Within r2SCAN+rVV10, a cubic TiN(100)/half-Heusler LiZnP(110) stack is found to have a shortest distance across of 2.10 Å and an interface dipole of -0.572 eV.